Calculated properties

CePmS3 (Pnma) by r2SCAN (remark: 4f levels left out) -> calculated direct band gap 0.22 eV
CaAgF₄ (I4₁/a, tetragonal) by HSE06 -> calculated direct band gap 3.10 eV